First-principles data

When Ta2Ag9Ni (space group I4/mmm) (I4/mmm order with 56% unlike pairs) is calculated with MACE-MPA-0 (machine-learned potential), the volume is 17.5 Å³/atom.